Simulation summary

[DD-r2SCAN] beta-Si3N4 (P63/m), interstitial Ir, in its lowest form at each charge (remark: not checked against measurements): relaxation volume (charge -1, Fermi level at the valence band top) = 4.7 Å³, relaxation volume (charge -1, Fermi level at the conduction band bottom) = 2.4 Å³, slope of the formation energy with tensile biaxial strain in the (001) plane (charge -1, Fermi level at the valence band top) = -54 meV/%, slope of the formation energy with tensile strain under uniaxial stress along [100] (charge -1, Fermi level at the valence band top, minimum over orientations) = -164 meV/%, slope of the formation energy with tensile strain under uniaxial stress along [100] (charge -1, Fermi level at the valence band top, maximum over orientations) = 113 meV/%
[DD-PBE0 on HSE06 geometries] wurtzite AlN (P6_3mc), As atom occupying a N lattice site, charge +3, spin 1/2, about C1 symmetry, nucleus: Al with 4 N at 1.86 to 1.91 Å, 4.96 Å from the atom with the most spin (remark: the isotropic part lacks core polarization): isotropic ²⁷Al hyperfine coupling a = 8.54 MHz, axial ²⁷Al hyperfine coupling b (A∥ = a + 2b) = 2.02 MHz
[DFT-r2SCAN] Si (Fd-3m), under a constant hydrostatic pressure of 8 GPa, in tension along [100], other stresses relaxed, stress and strain counted from the hydrostatic state: transverse strain (along [010], at 1% tensile strain) = -0.3 %, transverse strain (along [010], at 2.5% tensile strain) = -0.8 %, transverse strain (along [010], at 5% tensile strain) = -1.5 %, transverse strain (along [010], at 7.5% tensile strain) = -2.1 %, transverse strain (along [010], at 10% tensile strain) = -2.7 %, transverse strain (along [010], at 12.5% tensile strain) = -3.3 %
[r2SCAN + T-matrix and Boltzmann transport] ZnInGaO4 (R3m), Cr atom occupying an In lattice site, ordered model, neutral, 3 unpaired electrons, 1e20 defects/cm³ (remark: this method missed its lab check; leaves out scattering by the defect's spin or reorientation; the real, disordered material conducts heat much less well): lattice thermal conductivity at 300 K (perpendicular to c) = 25.4 W/(m K), lattice thermal conductivity at 300 K (along c) = 18.9 W/(m K)
[DFT-PBEsol] α-Ta, substitutional vanadium impurity: local moment on the solute = 0.0 μB, change in the total moment from the defect = 0.0 μB
[DFT-r2SCAN] C-alloyed polar Pca2₁ Hf0.5Zr0.5O2 with C on 6.25% of cation sites, stress-free, one quasi-random Hf15Zr15C2O64 cell, uniform polarization reversal with oxygen crossing the cation planes, through Pbcm (remark: the same calculation in r2SCAN+rVV10 missed its lab check; real films switch at far lower fields): intrinsic coercive field from the path's steepest slope (forward) = 28.9 MV/cm, intrinsic coercive field from the path's steepest slope (backward) = 47.5 MV/cm
[DFT-HSE06] cubic BAs (F-43m), Mo interstitial defect (remark: a lower state may be missing; this method missed its lab check on levels): zero phonon line (electron capture at charge +1) = 1.29 eV, relaxation energy (electron capture at charge +1) = 0.10 eV, mean phonon energy (electron capture at charge +1) = 44 meV, lower bound on the Huang Rhys factor (electron capture at charge +1) = 2.2, classical barrier to nonradiative capture (electron capture at charge +1) = 3.74 eV, emission peak if radiative (electron capture at charge +1) = 1.20 eV
[HSE06 + Boltzmann transport with a constant mean free path] Sr2Pt2In (C2/c), r2SCAN structure, axes b < c < a (remark: the same calculation in r2SCAN missed its lab check; a component's sign depends on the scattering that is assumed): ordinary weak-field Hall coefficient at 295 K (negative if electron-like) (averaged over directions) = -0.353 ×10⁻¹⁰ m³/C
[r2SCAN-D4//ωB97X-D3(BJ)] electron ionization of gaseous ZrCl with loss of a neutral chlorine atom to leave Zr⁺ + 2e⁻ (remark: not checked against measurements; a ground state's spin is unsure; an atom's spin-orbit lowering may be too small): thermochemical threshold energy at 0 K = 11.45 eV
[r2SCAN+rVV10] a free-standing (101) film of 7 cation layers cut from non-polar orthorhombic (Pbcn) HfO2, indexed on a 4.9 × 5.7 × 5.2 Å cell, bare (remark: not checked against measurements): mean bond length in cation layer 7 (counted from the face with the higher vacuum level) = 2.043 Å
[DFT-HSE06] an O vacancy in amorphous Ga-Zn oxide (Ga:Zn = 1:1) (remark: a learned potential made the glass; not checked against measurements): standard deviation over samples of the long-range migration barrier from the deepest site (charge +2) = 0.22 eV
[DFT-r2SCAN] amorphous InGaZnO_x (In/Ga/Zn molar ratio 4/1/1), In atom (bonded to 4 O; 3.60 Å from the defect) at an O vacancy (charge 0; the missing O was bonded to 1 In and 2 Ga; nearest metals Ga at 1.4 Å, In at 1.9 Å, Ga at 2.0 Å, In at 3.5 Å and In at 3.6 Å) (remark: not checked against measurements; a learned potential made the glass; with the core hole its sign may differ): initial-state In 1s binding-energy shift (relative to its element's mean in the defect-free film) = 0.33 eV, initial-state In 1s binding-energy shift (relative to the same atom without the defect) = -0.06 eV
[optB88-vdW//r2SCAN+rVV10] bare Ru(0001), tetrakis(dimethylamido)hafnium adsorbed on a full inhibitor layer of benzotriazole (bound by benzotriazole → C6H5N3*; 1.9 per nm²), less one molecule per cell,, 1.57 nm² cell (remark: not checked against measurements): molecular adsorption energy (negative if bound) = -2.08 eV
[r2SCAN+rVV10] normal-density amorphous SiO2 generated by bond switching, one Kr atom, at one cell's lowest site, centred 2.85 Å from the nearest atom of the undisturbed glass, closest contact Kr to O 3.00 Å, at rest (remark: the glass is a bond-switching model): Bader charge of Kr = 0.02 e, largest displacement of an atom of the glass = 0.17 Å, strain energy of the glass = 0.04 eV
[CCSD(T)//ωB97X-D3(BJ)] ligand redistribution Al(CH3)2Cl(g) + Si2H6(g) → AlH(CH3)2(g) + SiH3SiH2Cl(g) (remark: not checked against measurements; the saddle lies below the separated products): activation enthalpy at 298 K (from separated reactants, singlet path) = 83.5 kJ/mol
[DFT-r2SCAN] amorphous InGaZnO_x (In/Ga/Zn molar ratio 1/2/1), O atom (bonded to 1 In, 2 Ga and 1 Zn; 3.22 Å from the defect) at an O vacancy (charge +2; the missing O was bonded to 1 Ga and 3 Zn; nearest metals Zn at 2.2 Å, Zn at 2.4 Å, Ga at 2.7 Å, Zn at 2.9 Å and In at 3.5 Å) (remark: not checked against measurements; a learned potential made the glass; without the cell's charged background, about 0.2 eV higher per unit of positive charge; with the core hole its sign may differ): initial-state O 1s binding-energy shift (relative to its element's mean in the defect-free film) = 0.25 eV, initial-state O 1s binding-energy shift (relative to the same atom without the defect) = 0.13 eV